First-principles data

r2SCAN+rVV10 run on C16H13NO6W (space group P-1) finished: energy above hull (E_hull) = 375 meV per atom, cohesive energy (E_coh) = 5.19 eV/atom, crystallographic density D_x = 2.13 g/cm^3, formation energy with SOC = -0.219 eV/atom
r2SCAN run on trigonal Ba1 O6 Ru1 Ta1 (space group P312) finished: energy above hull (E_hull) = 47 meV per atom, cohesive energy (E_coh) = 6.13 eV/atom, crystallographic density D_x = 6.19 g/cm^3, formation energy with SOC = -2.427 eV/atom
r2SCAN run on Nb2Fe3Cu (space group P63/mmc) finished: Nb-4d N(E_F) per eV per Nb atom = 1.06, Fe-3d N(E_F) per eV per Fe atom = 0.60, Cu-3d N(E_F) per eV per Cu atom = 0.19
r2SCAN+rVV10 run on Ba8RhCu2 (space group C2/m) finished: V/N = 48.2 Å³/atom
HSE06 run on CrGe2F6 (space group C2/c) finished: calculated band gap E_g = 3.61 eV
r2SCAN run on Cu2ZrGa (space group Fm-3m) finished: wavelength at the reflectance minimum = 520 nm, reflectance R(λ_dip) = 40 %
r2SCAN run on CaPd5Si (space group P4/mmm) finished: calculated band gap E_g = 0.00 eV
r2SCAN+rVV10 shifted to the HSE06 gap run on tetragonal As5 I1 Sr8 (space group I-4) finished: calculated absorption threshold measured from the band-gap energy = 0.04 eV, direct absorption onset at α = 10 μm⁻¹ = 2.43 eV, α_dir(589 nm) = 0.00 per μm, photovoltaic efficiency limit of a 0.5 μm film from direct optical transitions = 18.9 %